Simulation summary

Task: estimate the r2SCAN+rVV10 result for SF4 adsorbed on hydroxylated monoclinic ZrO2(-111), with 4.5 bridging OH per nm² (coverage 0.75 per nm², intact) (remark: at best metastable, as a reacted form is lower in r2SCAN+rVV10).
Answer: shortest bond from adsorbate F to surface Zr 2.27 Å and largest change in S-F bond length on adsorption 0.230 Å

Task: estimate the r2SCAN+rVV10 result for HF on clean ZrN(100) (coverage 0.73 per nm², reacted: split into F (on Zr) and H (on Zr), 1 F-H bond opened) (remark: the program warned about an electronic state).
Answer: shortest bond from adsorbate F to surface Zr 1.96 Å and shortest bond from adsorbate H to surface Zr 1.93 Å